{"formula": "a-InGaZnO (In:Ga:Zn = 3:1:2)", "case": "In atom (neighbours O at 2.11, 2.11 and 2.14 Å; nearest metal In at 3.16 Å; 1.76 Å from the defect) with the most spin in its sphere at an O vacancy (charge +1; the missing O was bonded to 1 In, 1 Ga and 2 Zn; nearest metals In at 1.8 Å, Zn at 2.2 Å, Zn at 2.6 Å, Ga at 3.0 Å and Ga at 3.6 Å)", "xc": "DFT (r2SCAN)", "remark": "a learned potential made the glass; this form is never the stable one in HSE06", "integrated s spin density within the atom's PAW sphere [electrons]": 0.150, "np↑ − np↓ within the atomic PAW sphere [electrons]": 0.086, "atomic d spin population ρd within the PAW radius [electrons]": 0.000}
{"formula": "polar orthorhombic (Pca21) ZrO2 with Y on 12.5% of the cation sites and compensating vacancies on 3.12% of the O sites, with the dopants filling adjacent cation planes in turn, normal to the polar phase's a axis", "case": "stress-free, Zr28Y4O62 cell", "xc": "r2SCAN+rVV10", "remark": "not checked against measurements; the polar phase is strongly distorted", "arithmetic mean of the Voigt and Reuss bulk moduli [GPa]": 201, "polycrystalline shear modulus in the Hill approximation [GPa]": 88}
{"formula": "clean (110) surface of molybdenum", "case": "reaction Mo(cht)(CO)3 → Mo(cht)(CO)3* (between the inhibitors; Mo(cht)(CO)3 = tricarbonyl(cycloheptatriene)molybdenum) at a full inhibitor layer of ethanol (bound by EtOH → C2H5O* + ½ H2; 5.9 per nm²), cell footprint 1.54 nm², gas pressure set to 10 Pa", "xc": "transition-state theory on optB88-vdW//r2SCAN+rVV10", "remark": "not checked against measurements; from a constrained structure, not a true saddle; the inhibitors move aside, over an unknown barrier; the top may be a constrained point on the way into the layer; with estimated vibrations", "common logarithm of the net per-site reaction rate in s⁻¹ at 150 °C, competition from other reactions ignored": -18.8, "common logarithm of the net per-site reaction rate in s⁻¹ at 250 °C, competition from other reactions ignored": -16.0, "common logarithm of the net per-site reaction rate in s⁻¹ at 350 °C, competition from other reactions ignored": -14.0}
{"formula": "gaseous SnF2Br2⁺", "case": "doublet, cation of: dibromodifluorotin", "xc": "ωB97X-D3(BJ)", "net Hirshfeld charge on the Sn atom [e]": 0.88, "per-atom F Hirshfeld charge [e]": -0.19, "per-atom Br Hirshfeld charge [e]": 0.25, "Hirshfeld spin density on Sn": 0.01, "Hirshfeld spin on each F": 0.00, "Hirshfeld spin on each Br": 0.50}
{"formula": "hafnium dioxide (HfO2)", "sg": "P4_2/nmc", "case": "B_O, using elemental reference phases for the atomic chemical potentials", "xc": "hybrid DFT (HSE06)", "remark": "an unsure finite-size correction; not checked against measurements", "formation energy with the Fermi level at midgap [eV]": 1.22, "most stable charge state with the Fermi level at midgap [e]": 5, "energy of formation for net charge +5 with the electron chemical potential at the VBM [eV]": -14.56}
{"formula": "amorphous Ga-Zn mixed oxide with a molar Ga-to-Zn ratio of 1:2", "case": "O atom (neighbours Ga at 1.93 Å (which has 4 O), Zn at 1.98 Å (4 O), Zn at 2.12 Å (5 O), Ga at 2.18 Å (5 O); H at 2.29 Å; 2.29 Å from the defect) at interstitial H (charge 0; as H on metal; nearest metals Zn at 1.7 Å, Ga at 1.9 Å, Ga at 2.7 Å, Zn at 2.9 Å and Ga at 2.9 Å)", "xc": "LAK on r2SCAN geometries", "remark": "a learned potential made the glass; the structure isn't a minimum in HSE06; this form is never the stable one in HSE06", "integrated s spin density within the atom's PAW sphere [electrons]": 0.006, "np↑ − np↓ within the atomic PAW sphere [electrons]": 0.189}
{"formula": "Y-Ir compound Y5Ir3", "sg": "P6_3/mcm", "case": "r2SCAN-relaxed structure", "xc": "r2SCAN+SOC", "remark": "the structure isn't fully relaxed", "Fermi velocity averaged over the Fermi surface [×10⁵ m/s]": 2.35}
{"formula": "free pair of neutral oxygen and iridium atoms", "case": "lowest electronic state obtained, classical binary collision, repulsive part of the potential only, energy in the centre-of-mass frame", "xc": "scalar-relativistic MP2", "remark": "not checked against measurements", "diffusion cross-section Q⁽¹⁾ at E = 100 eV [Å²]": 2.75, "diffusion cross-section Q⁽¹⁾ at E = 300 eV [Å²]": 1.75, "diffusion cross-section Q⁽¹⁾ at E = 1000 eV [Å²]": 0.943, "diffusion cross-section Q⁽¹⁾ at E = 3000 eV [Å²]": 0.460}
{"formula": "clean α-Al2O3(0001)", "case": "surface Al atom (bonded to 3 O, and to O of the adsorbate; 0.3 Å above the adsorbate-free surface's top heavy atom) beside intact adsorbed MeOH, areal coverage of 0.73 per square nanometer", "xc": "r2SCAN ΔSCF on r2SCAN+rVV10 geometries", "aluminum 2p3/2 core-electron binding energy shift (ΔCEBE) from the same level in the substrate [eV]": -0.06, "initial-state Al 2p3/2 chemical shift referenced to the substrate signal [eV]": -0.53, "Al 2p3/2 final-state shift vs. the substrate line [eV]": 0.47}
{"formula": "gaseous Si(OMe)2(OPh)", "case": "name: dimethoxo(phenoxo)silicon", "xc": "ωB97M-V//ωB97X-D3(BJ)", "remark": "not checked against measurements", "electron affinity E(optimized neutral) − E(optimized anion) [eV]": 1.97}
{"formula": "polar orthorhombic Hf0.5Zr0.5O2 (space group 29) with cation-site Fe at 18.8% and compensating O vacancies on 4.69% of the O sublattice", "case": "σ = 0, single SQS configuration, Hf13Zr13Fe6O61", "xc": "r2SCAN+rVV10", "unit-cell volume per cation site [Å³]": 32.90, "mean polar shift of the anions from ideal fluorite positions [Å]": 0.248, "overall spin moment of the cell obtained from a parallel-spin initial guess [Bohr magnetons]": 30}
{"formula": "reaction TiCpCl* → Ti(Cp)* + Cl* on Si-terminated C49-TiSi2(021) (axes a < c < b)", "xc": "rev-vdW-DF2", "remark": "the saddle has no imaginary mode on a rigid slab; the surface itself rearranges; the barrier may be far too high, as the path may not begin at the reactant's lowest pose", "Ti–Cl distance in the transition state, breaking bond [Å]": 2.74, "net Bader charge on the adsorbate in the activated complex [e]": 0.30, "zero-point energy correction to the forward activation energy [eV]": -0.02}
{"formula": "an isolated pair of neutral Ta and Bi atoms", "case": "lowest electronic state found, relative to the separate atoms", "xc": "scalar-relativistic Hartree-Fock", "remark": "not checked against measurements", "two-body interaction energy at 1 Å separation [eV]": 359.0, "two-body interaction energy at 1.1 Å separation [eV]": 233.9}
{"formula": "bare Cu(111)", "case": "band of the symmetric Hf-Cl stretch of Cl bonded to Hf (one mode per cell) at the reacting site after the step HfCl4 → HfCl3* + Cl*, 0.9 nm² cell", "xc": "rev-vdW-DF2", "remark": "the product may have lower forms", "mean length of the bonds involved in the stretch [Å]": 2.332}
{"formula": "magnesium-doped wurtzite ZnO (8.33% of cation sites)", "case": "zero stress, single Zn44Mg4O48 SQS, homogeneous polarization switching via the nonpolar h-BN-like phase", "xc": "DFT (LDA)", "spontaneous polarization Ps (half the switched charge along c) [μC/cm2]": 87.6}
{"formula": "bixbyite indium sesquioxide", "sg": "Ia-3", "case": "(N_O–Ge_In) defect complex, charge +3, spin 1/2, on the In site with 6 O at a mean 2.19 Å, about C1 symmetry, nucleus: In with 6 O at 2.11 to 2.33 Å, 3.19 Å from the atom with the most spin", "xc": "hybrid DFT (HSE06)", "remark": "the isotropic part lacks core polarization", "¹¹⁵In isotropic hyperfine constant [MHz]": 34.8, "anisotropic ¹¹⁵In hyperfine interaction constant b (A∥ = a + 2b) [MHz]": 5.72}
{"formula": "clean RuAl(110)", "case": "F atom (bonded to Al and Ru of the surface) of reacted WF6 (split into F4W (on Al and Ru) and 2 × F (on Al and Ru)), areal coverage of 1.00 per square nanometer", "xc": "RPBE ΔSCF on r2SCAN+rVV10 geometries", "remark": "its lab check passed, but had no case like this; other products may be lower", "F 1s core-level binding energy relative to EF (calibrated against one experimental peak) [eV]": 684.15}
{"formula": "interstitial H in amorphous InGaZnO4", "case": "mean over 9 sites with 2 In around the site, Fermi level at the conduction band minimum, against ½H2", "xc": "hybrid DFT (HSE06)", "remark": "a learned potential made the glass; not checked against measurements", "DFE in charge state -1 (hydride only in charge state -1) [eV]": 1.10}
{"formula": "nickel disilicide (NiSi2)", "sg": "Fm-3m", "case": "P_i", "xc": "RPBE", "remark": "not checked against measurements; the real crystal may never be dilute in its defects; may not be converged with the cell's size", "defect formation energy relative to the lowest-energy P site at the Ni-rich limit where a native defect becomes spontaneous [eV]": 3.00, "defect formation energy relative to the lowest-energy P site at the Si-rich limit where a native defect becomes spontaneous [eV]": 2.42, "formation energy relative to the most stable P site, at the midpoint of the chemical potential range [eV]": 2.67}
{"formula": "wurtzite GaN with Sc on 33.3% of the cation sites", "case": "(0001) film at 0% biaxial strain, one quasi-random Ga32Sc16N48 cell", "xc": "DFT-PBEsol", "remark": "not checked against measurements", "a lattice parameter [Å]": 3.299, "lattice constant c [Å]": 5.192}
{"formula": "added Ag atom in a-Ru37Ta37N26", "case": "starting positions at the largest voids, after relaxation, mean over sites", "xc": "PBEsol on r2SCAN geometries", "remark": "the same calculation in r2SCAN missed its lab check; a learned potential made the glass; single hops understate the barrier to diffusion", "lowest single-hop migration barrier [eV]": 1.55, "E_sol at the saddle point of the easiest hop, referenced to bulk Ag [eV]": 3.59}
{"formula": "freestanding (001)-oriented Hf0.5Zr0.5O2 thin film 6 cation layers thick, cut from the ferroelectric orthorhombic Pca2_1 phase", "case": "polar c axis, alternating Hf and Zr planes, 2 HCl adsorbed on each surface per 26 Å² cell, surfaces labeled by the as-cut polarization", "xc": "r2SCAN on r2SCAN+rVV10 geometries", "remark": "not checked against measurements; the film left that phase as it relaxed, and what it became depends on the search", "surface excess energy per unit area relative to the parent crystal and gaseous HCl at 0 K, averaged over both sides [J m-2]": -0.156, "energy with respect to the bulk monoclinic (P21/c) phase and isolated HCl at 0 K [meV per cation]": 12.5}
{"formula": "bond scission of adsorbed CH2CH2CH2C that gives CHCH2CH2C* and H* on iridium (111)", "xc": "optB88-vdW//rev-vdW-DF2", "remark": "not checked against measurements", "ΔE of reaction with adsorbates at infinite separation [eV]": 0.14}
{"formula": "4H-SiC (P63mc) with Al on 1.56% of the Si sites (7.6×10²⁰ cm⁻³)", "case": "periodic array of neutral dopants, site beside 4 C (hexagonal), at the undoped r2SCAN lattice, site symmetry 3m, no spin-orbit coupling", "xc": "HSE06 on r2SCAN geometries", "remark": "not checked against measurements; another form is close in energy, and other methods may prefer it", "valence band maximum relative to the Fermi level [eV]": 0.131, "EC − EF [eV]": 3.198}
{"formula": "amorphous Ta2O5 with 4.7 OH per nm²", "case": "reaction O-H* + MoO2Cl2 → O-MoOCl2(OH)* at a full inhibitor layer of aniline (bound by aniline + OH* → C6H6N* + H2O; 3.9 per nm²), less one molecule per cell,, 1.27 nm² cell", "xc": "optB88-vdW//r2SCAN+rVV10", "remark": "not checked against measurements; an unconfirmed saddle; one patch of a glass that a learned potential made; the slab has a lower form", "energy of the transition state with respect to the separated reactants [eV]": 0.24, "energy barrier with respect to the adsorbed state [eV]": 0.94, "ΔETS, inhibited minus uninhibited surface, each at its best site [eV]": 1.78}
{"formula": "beta-trisilicon tetranitride", "case": "Zn_i, charge state +2, free-carrier scattering neglected, defect concentration 1 × 10²⁰ cm⁻³, directionally averaged", "xc": "HSE06 (partly with r2SCAN force constants) + T-matrix and Boltzmann transport", "remark": "the same calculation in r2SCAN missed its lab check on dopants that give free carriers; the defect's scattering is probably a little low; this method makes the pure crystal's conductivity far too high; rough, as an atom is too loosely held to be harmonic", "excess thermal resistivity at 300 K [m K/kW]": 2.9}
{"formula": "polar orthorhombic Hf0.5Zr0.5O2 (space group 29) with cation-site Cr at 6.25% and compensating O vacancies on 1.56% of the O sublattice", "case": "cell and ions relaxed to zero stress, single Hf15Zr15Cr2O63 SQS cell, single-domain state, 1 along the long axis, 3 along P measured from the fluorite phase", "xc": "DFT (LDA)", "remark": "not checked against measurements", "piezoelectric tensor component e33 [C/m2]": -1.65, "piezoelectric tensor component e31 [C/m2]": -0.92, "piezoelectric tensor component e32 [C/m2]": -1.29, "piezoelectric tensor component e15 [C/m2]": -0.08, "piezoelectric tensor component e24 [C/m2]": 0.69}
{"formula": "the reactant complex of the gas-phase protolysis Ir(EtCp)(cod) + HCl → Ir(cod)Cl + EtCpH", "case": "singlet; EtCpH: 1-ethylcyclopentadiene, cod: 1,5-cyclooctadiene", "xc": "PW6B95-D3(BJ)//ωB97X-D3(BJ)", "remark": "not checked against measurements", "enthalpy change from the free reactants at 298 K [kJ/mol]": -31.1}
{"formula": "gaseous SeCl(NEtMe)", "case": "name: chloro(ethylmethylamido)selenium", "xc": "CCSD(T)//ωB97X-D3(BJ)", "remark": "not checked against measurements; the ion is at best metastable", "adiabatic ionization potential [eV]": 8.10}
{"formula": "free pair of neutral phosphorus and tungsten atoms", "case": "minimum-energy electronic state among those found", "xc": "scalar-relativistic r2SCAN", "E_HOMO at R = 2 Å [eV]": -5.03}
{"formula": "wurtzite GaN with Sc on 41.7% of the cation sites", "case": "(0001) film at -3% biaxial strain, one quasi-random Ga28Sc20N48 cell, lowest unconstrained path found for polarization reversal in 48 formula units", "xc": "DFT (LDA)", "remark": "not checked against measurements", "energy barrier to polarisation reversal, ΔEb [meV per formula unit]": 85.0}
{"formula": "a 2-atom Sb cluster on Si(111), with one CH3 on each top Si atom", "case": "unreacted with the surface", "xc": "DFT-PBEsol", "remark": "the same calculation in r2SCAN+rVV10 missed its lab check", "energy of the heaped or upright form less the flat-lying form [eV]": 0.02}